acid ionization [As(C₆H₄O₂)(OH)](aq) ⇌ H⁺(aq) + [AsO(C₆H₄O₂)]⁻(aq), ligand, in any protonation state: catecholate; DLPNO-CCSD(T)/CBS//B3LYP-D4 plus ωB97M-V/SMD solvation with no outer waters and a literature proton hydration energy (remark: the same calculation in ωB97M-V/SMD missed its lab check; the method's mean absolute error on like measurements is 4.4 log units); acidity constant pK_a at 25 °C: 10.9
oxygen interstitial close to the amorphous Al₂O₃/amorphous InGaZnO₄ interface, amorphous InGaZnO₄ layer, 4.4 Å away from interface 1, bonded to 2 oxygen when the charge is +2, and to 2 gallium and 1 zinc when it is -2; HISS (remark: one site in one model; a metastable level in HSE06; the defect moves or rebonds away from this site; its depth differs with its charge; the same calculation in HSE06 missed its lab check); (+1/0) charge transition level above the VBM of amorphous InGaZnO₄: 1.26 eV
low-cristobalite SiO₂ (101) facet terminated by single silanols at 4.9/nm², C atom (in CH2In; bonded to 2 H and In) of the adsorbed product of the step O-InMe2* → O-In(CH2)* + CH4 (earlier: InMe3 binds at O-H and loses Me as CH4), areal coverage of 0.61 per square nanometer; r2SCAN+rVV10 (remark: the product may have lower forms); shortest C–H bond length: 1.09 angstrom; length of the longest carbon–hydrogen bond: 1.10 angstrom; d(C–In): 2.03 angstrom; vertical distance above the highest heavy atom of the adsorbate-free surface: 2.6 angstrom
first saddle point along the In–As bond-breaking path for In(OH)₂(H₂O)-AsH₂ (InAs cluster model) + H2O in the aqueous phase, no further explicit waters, etchant at 1 mol/L, hydrolysis; at this point: 2 H transfers; B3LYP-D4/C-PCM; In–As(leaving group) distance: 2.602 angstrom; imaginary-mode frequency νi (magnitude): 1196 1/cm